DFT results

crystal; space group; system; theory; computed minimum direct band gap [eV]
KIrS2; R-3m; -; HSE06; 2.493
LiAgSe; Cmme; on the lattice of LiAgS; SCAN; 2.445